Computed values

bare TiN(100), reaction PC4H10O3* → C4H8 + PH2O3* at a full inhibitor layer of butylphosphonic acid (bound by BuPO3H2 → PC4H10O3* + ½ H2; 5.6 per nm²), 1.78 nm² cell; r2SCAN+rVV10 (remark: this method missed its lab check on layers' densities and losses; other bonds change too; the saddle may be that of another motion); ΔE‡ 4.62 eV
Ru(EtCp)(dmpd)-exposed amorphous HfO2 (6.7 OH·nm⁻²) carrying O-Ru(EtCp)* from reaction with O-H*, with Hdmpd released, reaction Ru(EtCp)* + H2 → RuH* + EtCpH, A = 1.19 nm² per cell; ωB97M-V//r2SCAN+rVV10 (remark: not checked against measurements; from a constrained structure, not a true saddle; one patch of a glass that a learned potential made; the reference surface relaxed to a lower form); activation energy Ea referenced to the adsorbed state 0.87 eV; ETS − E(separated reactants) 0.65 eV